DFT results

- O8SiSn2Ti (P3m1), at 1 GPa: PBE+U electron effective mass 0.79 electron masses
- CoNiPtSi6 (P3m1): r2SCAN volume 13.7 Å³ per atom
- Cu6SnSi (Pmm2): PBEsol lattice constant a 4.137 Å, lattice constant b 5.472 Å, lattice constant c 4.506 Å, density 8.597 g/cm³, mean distance to the nearest neighbour 2.531 Å, shortest distance from Cu to its first shell of neighbours 2.489 Å
- zincblende aluminum phosphide: r²SCAN+D3(BJ) computed band gap 1.90 eV; vs expt.: band gap 2.42 eV (cubic)
- rocksalt zirconium nitride: PBEsol formation energy -1.97 eV per atom; vs expt.: formation enthalpy -365.3 kJ/mol (fcc metal lattice, 298 K)
- CoIr2O6 (C2/c): PBE+U magnetic moment 0.33 μB per atom
- RhNi3Al4 (P4/mmm): optB88-vdW formation energy -0.76 eV per atom
- Ba2GaTaO6 (P4/mmm): r2SCAN hole mass (harmonic mean over directions) 1.479 m_e